{"compound": "N on O's site in amorphous InGaZnO4", "system": "at an O site originally bonded to Ga at 1.90 Å, Zn at 2.13 Å, In at 2.18 Å, In at 2.25 Å", "method": "HISS", "remark": "a learned potential made the glass; not checked against measurements, and a related check on crystals missed; one site in one model", "(1+/1-) defect level below the bottom of the conduction band [eV]": 1.45, "(1+/1-) defect level above the top of the valence band [eV]": 2.04}